DFT results

## Ni2VGe, (010) surface slab, around 8 Å in thickness, indices relative to the ordered structure's axes, outermost Ni exchanged for Pt
r2SCAN meta-GGA results
WF: 4.80 eV

## V2Se in P4/nmm, 2D sheet, 2 layers thick
rVV10 results
WF: 4.17 eV

## PtRh2V3 in P4/mmm, (110) face, film 5.7 angstroms in thickness
HSEsol results
WF: 4.74 eV

## PtLaGe3 in P2/m, (110) face, film 12.0 angstroms in thickness
HSE06 hybrid DFT results
WF: 3.71 eV